Simulation summary

Crystal; Space group; System; Theory; 3D Ca vacancy migration barrier [eV]
CaLu2O4; Fd-3m; ion: Ca, by: vacancy, directions: 3; r2SCAN (on a learned potential's structures, which DFT didn't relax again where its forces were small, with any size correction from that potential's own relaxations); 0.42